First-principles data

Sc2BaS4 (space group Pnma) was studied in r2SCAN+SOC, where its σ/τ (undoped, 900 K) equals 0.00020 ×10¹⁸ per Ω m s. TaCoTe2 (space group P3m1) was studied in r2SCAN+SOC (remark: The undoped crystal's own electrons and holes change the coefficient by 10 μV/K or more up to 10¹⁹ per cm³ at 600 K and up to 10²⁰ at 900 K, and the second set's often at heavier doping and lower temperature too. Those values hang on the gap, and on giving electrons and holes the same relaxation time. r2SCAN usually makes a gap too narrow. HSE06 gives these bands a gap of 0.70 eV), where its undoped conductivity σ along lattice vector a divided by scattering time τ at 300 K equals 0.0015 ×10¹⁸ per Ω m s, its undoped conductivity σ along lattice vector a divided by scattering time τ at 600 K equals 0.23 ×10¹⁸ per Ω m s, its undoped conductivity σ along lattice vector a divided by scattering time τ at 900 K equals 1.7 ×10¹⁸ per Ω m s, its σc/τ (undoped, 300 K) equals 0.0015 ×10¹⁸ per Ω m s, its σc/τ (undoped, 600 K) equals 0.18 ×10¹⁸ per Ω m s and its σc/τ (undoped, 900 K) equals 1.0 ×10¹⁸ per Ω m s. Sn4Sr4O11 (space group Pm) was studied in r2SCAN+SOC (remark: The undoped crystal's own electrons and holes change the coefficient by 10 μV/K or more up to 10¹⁹ per cm³ at 600 K and up to 10²⁰ at 900 K, and the second set's often at heavier doping and lower temperature too. Those values, of which some even have their sign reversed, hang on the gap, and on giving electrons and holes the same relaxation time. r2SCAN usually makes a gap too narrow. HSE06 gives these bands a gap of 0.64 eV), where its electrical conductivity per relaxation time σ/τ of the undoped material in its most conductive direction at 300 K equals 0.0059 ×10¹⁸ per Ω m s, its electrical conductivity per relaxation time σ/τ of the undoped material in its most conductive direction at 600 K equals 0.30 ×10¹⁸ per Ω m s, its electrical conductivity per relaxation time σ/τ of the undoped material in its most conductive direction at 900 K equals 1.3 ×10¹⁸ per Ω m s, its relaxation-time-normalized conductivity at 300 K (undoped, second-highest principal value) equals 0.0040 ×10¹⁸ per Ω m s, its relaxation-time-normalized conductivity at 600 K (undoped, second-highest principal value) equals 0.21 ×10¹⁸ per Ω m s and its relaxation-time-normalized conductivity at 900 K (undoped, second-highest principal value) equals 0.99 ×10¹⁸ per Ω m s. PtGeSeS2 (space group C2/m) was studied in r2SCAN+SOC (remark: The undoped crystal's own electrons and holes change the coefficient by 10 μV/K or more up to 10¹⁸ per cm³ at 900 K, and the second set's often at heavier doping and lower temperature too. Those values hang on the gap, and on giving electrons and holes the same relaxation time. r2SCAN usually makes a gap too narrow. HSE06 gives these bands a gap of 1.72 eV), where its electrical conductivity per relaxation time σ/τ of the undoped material in its most conductive direction at 600 K equals 9.1e-05 ×10¹⁸ per Ω m s, its electrical conductivity per relaxation time σ/τ of the undoped material in its most conductive direction at 900 K equals 0.0062 ×10¹⁸ per Ω m s, its relaxation-time-normalized conductivity at 600 K (undoped, second-highest principal value) equals 8.4e-05 ×10¹⁸ per Ω m s, its relaxation-time-normalized conductivity at 900 K (undoped, second-highest principal value) equals 0.0056 ×10¹⁸ per Ω m s, its lowest principal conductivity over scattering time at 600 K without doping equals 6e-05 ×10¹⁸ per Ω m s and its lowest principal conductivity over scattering time at 900 K without doping equals 0.0037 ×10¹⁸ per Ω m s. GaAgTeSe (space group Cc) was studied in r2SCAN+SOC (remark: The undoped crystal's own electrons and holes change the coefficient by 10 μV/K or more up to 10¹⁸ per cm³ at 900 K, and the second set's often at heavier doping and lower temperature too. Those values hang on the gap, and on giving electrons and holes the same relaxation time. r2SCAN usually makes a gap too narrow. HSE06 gives these bands a gap of 1.20 eV), where its electrical conductivity per relaxation time σ/τ of the undoped material in its most conductive direction at 600 K equals 0.0028 ×10¹⁸ per Ω m s, its electrical conductivity per relaxation time σ/τ of the undoped material in its most conductive direction at 900 K equals 0.055 ×10¹⁸ per Ω m s, its relaxation-time-normalized conductivity at 600 K (undoped, second-highest principal value) equals 0.0023 ×10¹⁸ per Ω m s, its relaxation-time-normalized conductivity at 900 K (undoped, second-highest principal value) equals 0.048 ×10¹⁸ per Ω m s, its lowest principal conductivity over scattering time at 600 K without doping equals 0.0023 ×10¹⁸ per Ω m s and its lowest principal conductivity over scattering time at 900 K without doping equals 0.047 ×10¹⁸ per Ω m s. Within r2SCAN+SOC, CoTiAs (space group Pnma) (remark: The undoped crystal's own electrons and holes change the coefficient by 10 μV/K or more up to 10²¹ per cm³ at 300 K, up to 10²¹ at 600 K and up to 10²¹ at 900 K, and the second set's often at heavier doping and lower temperature too. Those values, of which some even have their sign reversed, hang on the overlap, and on giving electrons and holes the same relaxation time. r2SCAN can close a real gap. HSE06 gives these bands no gap) is found to have a σc/τ (undoped, 300 K) of 17 ×10¹⁸ per Ω m s, a σc/τ (undoped, 600 K) of 26 ×10¹⁸ per Ω m s and a σc/τ (undoped, 900 K) of 33 ×10¹⁸ per Ω m s. GaCdON (space group Pca21) was studied in HSE06+SOC, where its σ/τ (undoped, 900 K) equals 0.00026 ×10¹⁸ per Ω m s. Ge2TeS2 (space group Cc) was studied in r2SCAN+SOC, where its electrical conductivity per relaxation time σ/τ of the undoped material in its most conductive direction at 900 K equals 0.0033 ×10¹⁸ per Ω m s, its relaxation-time-normalized conductivity at 900 K (undoped, second-highest principal value) equals 0.0020 ×10¹⁸ per Ω m s and its lowest principal conductivity over scattering time at 900 K without doping equals 0.00065 ×10¹⁸ per Ω m s. ZrP2Se6 (space group R3) was studied in r2SCAN+SOC, where its undoped conductivity σ along lattice vector a divided by scattering time τ at 900 K equals 0.00038 ×10¹⁸ per Ω m s and its σc/τ (undoped, 900 K) equals 0.00014 ×10¹⁸ per Ω m s. Ga2Ag2Se3S (space group C2) was studied in HSE06+SOC, where its electrical conductivity per relaxation time σ/τ of the undoped material in its most conductive direction at 900 K equals 0.00024 ×10¹⁸ per Ω m s, its relaxation-time-normalized conductivity at 900 K (undoped, second-highest principal value) equals 0.00022 ×10¹⁸ per Ω m s and its lowest principal conductivity over scattering time at 900 K without doping equals 0.00022 ×10¹⁸ per Ω m s. AsTeSe3 (space group P21/m) was studied in HSE06+SOC, where its electrical conductivity per relaxation time σ/τ of the undoped material in its most conductive direction at 300 K equals 170 ×10¹⁸ per Ω m s, its electrical conductivity per relaxation time σ/τ of the undoped material in its most conductive direction at 600 K equals 170 ×10¹⁸ per Ω m s, its electrical conductivity per relaxation time σ/τ of the undoped material in its most conductive direction at 900 K equals 170 ×10¹⁸ per Ω m s, its relaxation-time-normalized conductivity at 300 K (undoped, second-highest principal value) equals 120 ×10¹⁸ per Ω m s, its relaxation-time-normalized conductivity at 600 K (undoped, second-highest principal value) equals 120 ×10¹⁸ per Ω m s and its relaxation-time-normalized conductivity at 900 K (undoped, second-highest principal value) equals 110 ×10¹⁸ per Ω m s. Within r2SCAN+SOC, CuP10 (space group P-1) (remark: The undoped crystal's own electrons and holes change the coefficient by 10 μV/K or more up to 10¹⁸ per cm³ at 900 K, and the second set's often at heavier doping and lower temperature too. Those values hang on the gap, and on giving electrons and holes the same relaxation time. r2SCAN usually makes a gap too narrow. HSE06 gives these bands a gap of 1.67 eV) is found to have an electrical conductivity per relaxation time σ/τ of the undoped material in its most conductive direction at 600 K of 0.00031 ×10¹⁸ per Ω m s, an electrical conductivity per relaxation time σ/τ of the undoped material in its most conductive direction at 900 K of 0.018 ×10¹⁸ per Ω m s, a relaxation-time-normalized conductivity at 600 K (undoped, second-highest principal value) of 0.00015 ×10¹⁸ per Ω m s, a relaxation-time-normalized conductivity at 900 K (undoped, second-highest principal value) of 0.0089 ×10¹⁸ per Ω m s, a lowest principal conductivity over scattering time at 600 K without doping of 6.5e-05 ×10¹⁸ per Ω m s and a lowest principal conductivity over scattering time at 900 K without doping of 0.0038 ×10¹⁸ per Ω m s. HgAg2GeSe2S2 (space group Fmm2) was studied in r2SCAN+SOC (remark: The undoped crystal's own electrons and holes change the coefficient by 10 μV/K or more up to 10¹⁸ per cm³ at 300 K, up to 10¹⁹ at 600 K and up to 10²⁰ at 900 K, and the second set's often at heavier doping and lower temperature too. Those values, of which some even have their sign reversed, hang on the gap, and on giving electrons and holes the same relaxation time. r2SCAN usually makes a gap too narrow. HSE06 gives these bands a gap of 0.82 eV), where its σ/τ (undoped, 300 K) equals 0.023 ×10¹⁸ per Ω m s, its σ/τ (undoped, 600 K) equals 0.53 ×10¹⁸ per Ω m s and its σ/τ (undoped, 900 K) equals 1.7 ×10¹⁸ per Ω m s. Within r2SCAN+SOC, brownmillerite-type In2Sr2O5 is found to have an undoped conductivity σ along lattice vector a divided by scattering time τ at 900 K of 0.00046 ×10¹⁸ per Ω m s, a σbb/τ at zero doping and T = 900 K of 0.00065 ×10¹⁸ per Ω m s and a σc/τ (undoped, 900 K) of 0.00084 ×10¹⁸ per Ω m s. C15b SnCu4Mg was studied in r2SCAN+SOC (remark: The undoped crystal's own electrons and holes change the coefficient by 10 μV/K or more up to 10²¹ per cm³ at 300 K, up to 10²¹ at 600 K and up to 10²¹ at 900 K, and the second set's often at heavier doping and lower temperature too. Those values hang on the overlap, and on giving electrons and holes the same relaxation time. r2SCAN can close a real gap. HSE06 gives these bands no gap), where its σ/τ (undoped, 300 K) equals 370 ×10¹⁸ per Ω m s, its σ/τ (undoped, 600 K) equals 370 ×10¹⁸ per Ω m s and its σ/τ (undoped, 900 K) equals 380 ×10¹⁸ per Ω m s. Within HSE06+SOC, chalcopyrite SnMgAs2 is found to have a σ/τ (undoped, 900 K) of 0.0017 ×10¹⁸ per Ω m s.